DFT results

TS for the homogeneous vapor-phase exchange of ligands that converts ScBr3 and SiCl4 into ScBr2Cl and SiBrCl3, on the S = 0 spin surface / ωB97X-D3(BJ) / Sc-Br distance (breaking bond): 2.56 Å / Sc-Br Mayer bond order (breaking bond): 0.63 / Si-Cl distance (breaking bond): 2.34 Å / Si-Cl Mayer bond order (breaking bond): 0.67 / Sc-Cl distance (forming bond): 2.44 Å / Sc-Cl Mayer bond order (forming bond): 0.60